MACE-MPA-0 (machine-learned potential) predicts that BaTi2AlO6 in Cm (+1% uniaxial strain along [001]) has an energy difference ΔE with respect to the unstrained lattice of 0.931 meV atom⁻¹ and a uniaxial tensile stress (negative in compression) of 2.587 GPa.
PET-MAD-S 1.6 (machine-learned potential) gives silicon-III (+3.6% uniaxial strain along [001]) an energy difference ΔE with respect to the unstrained lattice of 11.19 meV atom⁻¹ and a uniaxial tensile stress (negative in compression) of 5.446 GPa.
PET-MAD-S 1.6 (machine-learned potential) predicts that MgZrZn in P4/nmm (+3% shear strain between [100] and [001]) has an energy difference ΔE with respect to the unstrained lattice of 3.135 meV atom⁻¹ and a shear stress of 1.700 GPa.
r²SCAN+D3(BJ) gives ordered Sn₀.₅Ge₀.₅S₀.₅Se₁.₅ in P3m1 (+0.8% biaxial strain in the (0001) plane) an energy difference ΔE with respect to the unstrained lattice of 1.376 meV atom⁻¹ and a mean in-plane stress σ∥ (positive = tensile) of 1.180 GPa.
r2SCAN meta-GGA gives NbVRu₃Si₂ in R3m (+3% biaxial strain in the (0001) plane, other dimensions held) (remark: doubtful) an energy difference ΔE with respect to the unstrained lattice of 42.46 meV atom⁻¹.
PET-OMAD-S (machine-learned potential) predicts that ordered Zr₀.₈Ti₀.₂Mg in P4/mmm (+1% biaxial strain in the (001) plane) has an energy difference ΔE with respect to the unstrained lattice of 0.424 meV atom⁻¹ and a mean in-plane stress σ∥ (positive = tensile) of 0.347 GPa.
r2SCAN meta-GGA gives Cr₈Ir in I4/mmm (-1.5% uniaxial strain along [001]) (remark: doubtful) an energy difference ΔE with respect to the unstrained lattice of 3.624 meV atom⁻¹.
MACE-MPA-0+D3(BJ) (machine-learned potential) predicts that ordered MgSn₀.₅Si₀.₅N₂ in I-4 (-3% biaxial strain in the (001) plane) has an energy difference ΔE with respect to the unstrained lattice of 11.12 meV atom⁻¹ and a mean in-plane stress σ∥ (positive = tensile) of -4.913 GPa.
rVV10 predicts that LiH₄PCO₃ in P2₁/c (-2.4% uniaxial strain along [010]) has an energy difference ΔE with respect to the unstrained lattice of 0.614 meV atom⁻¹ and a uniaxial tensile stress (negative in compression) of -0.840 GPa.
HSEsol gives ordered Cd₀.₂Hg₀.₈Se₀.₆S₀.₂Te₀.₂ in C222₁ (-2% biaxial strain in the (010) plane) an energy difference ΔE with respect to the unstrained lattice of 3.332 meV atom⁻¹ and a mean in-plane stress σ∥ (positive = tensile) of -0.942 GPa.
PET-OMAD-S (machine-learned potential) gives La₆TiNbBi₁₀ in P-31m (-1% biaxial strain in the (0001) plane) an energy difference ΔE with respect to the unstrained lattice of 1.907 meV atom⁻¹ and a mean in-plane stress σ∥ (positive = tensile) of -1.083 GPa.
PET-MAD-S 1.6 (machine-learned potential) gives Hg₂PoTe in P4/mmm (+1% uniaxial strain along [110]) an energy difference ΔE with respect to the unstrained lattice of 0.428 meV atom⁻¹ and a uniaxial tensile stress (negative in compression) of 0.422 GPa.
PET-OMAD-S (machine-learned potential) gives ordered AgCdIn₀.₅Ga₀.₅ in Pm (+3.6% biaxial strain in the (001) plane) an energy difference ΔE with respect to the unstrained lattice of 10.28 meV atom⁻¹ and a mean in-plane stress σ∥ (positive = tensile) of 2.200 GPa.
optB88-vdW predicts that Cu2HgSiO4 in Pmn21 (-1.5% uniaxial strain along [010]) has an energy difference ΔE with respect to the unstrained lattice of 0.482 meV atom⁻¹ and a uniaxial tensile stress (negative in compression) of -0.778 GPa.
PET-OMat-S (machine-learned potential) predicts that Ti3IrNi3Si5 in R3m (-1% biaxial strain in the (0001) plane) has an energy difference ΔE with respect to the unstrained lattice of 1.800 meV atom⁻¹ and a mean in-plane stress σ∥ (positive = tensile) of -2.003 GPa.
GFN1-xTB (tight binding) gives Ru9Ni in P-6m2 (-2.4% biaxial strain in the (0001) plane) an energy difference ΔE with respect to the unstrained lattice of 23.73 meV atom⁻¹ and a mean in-plane stress σ∥ (positive = tensile) of -12.28 GPa.
rev-vdW-DF2 predicts that 1T-vanadium ditelluride (+1% uniaxial strain along [0001], other dimensions held) has an energy difference ΔE with respect to the unstrained lattice of 0.159 meV atom⁻¹ and a uniaxial tensile stress (negative in compression) of 0.273 GPa.
PET-OMat-S (machine-learned potential) predicts that NaCdI3 in R-3 (+2% biaxial strain in the (0001) plane) has an energy difference ΔE with respect to the unstrained lattice of 2.699 meV atom⁻¹ and a mean in-plane stress σ∥ (positive = tensile) of 0.566 GPa.
DFT-LDA predicts that HgAsSb in P3m1 (+2% biaxial strain in the (0001) plane, other dimensions held) (remark: doubtful: it relaxed to a cell whose proportions differ from the given one's by over 8%) has an energy difference ΔE with respect to the unstrained lattice of 7.200 meV atom⁻¹ and a mean in-plane stress σ∥ (positive = tensile) of 2.152 GPa.
DFT (PBEsol) predicts that AgPtB in P-3m1 (-3% uniaxial strain along [11-20]) has an energy difference ΔE with respect to the unstrained lattice of 1.483 meV atom⁻¹ and a uniaxial tensile stress (negative in compression) of -2.005 GPa.
CHGNet 0.3.0 (machine-learned potential) predicts that CsCl-type LuZn (-0.8% biaxial strain in the (001) plane) has an energy difference ΔE with respect to the unstrained lattice of 0.444 meV atom⁻¹ and a mean in-plane stress σ∥ (positive = tensile) of -0.419 GPa.
PET-OMAD-S (machine-learned potential) gives Cd₃MgZn₂Se₅Te in Cm (+0.75% shear strain between [100] and [010]) an energy difference ΔE with respect to the unstrained lattice of 0.072 meV atom⁻¹ and a shear stress of 0.101 GPa.
DFT (PBEsol) predicts that ordered SnS₀.₂Te₀.₈ in R-3m (-1% biaxial strain in the (10-10) plane) has an energy difference ΔE with respect to the unstrained lattice of 1.492 meV atom⁻¹ and a mean in-plane stress σ∥ (positive = tensile) of -0.796 GPa.
DFT (PBEsol) predicts that CdSn4Se5 in I4/m (+0.75% biaxial strain in the (001) plane) has an energy difference ΔE with respect to the unstrained lattice of 1.113 meV atom⁻¹ and a mean in-plane stress σ∥ (positive = tensile) of 1.075 GPa.